Calculated properties

optB88-vdW//rev-vdW-DF2 gives the reaction Ru(PhEt)(chd)* → Ru(PhEt)* + chd* on Ru(0001) precovered with 7.5 NH per nm² (1.59 nm² cell, PhEt: ethylbenzene, chd: 1,3-cyclohexadiene) (remark: the same calculation in rev-vdW-DF2 missed its lab check on clean surfaces' barriers; DFT didn't follow the whole path) an activation barrier from the adsorbed reactant of 2.04 eV and an energy of the transition state relative to the gas-phase reactant of 0.82 eV.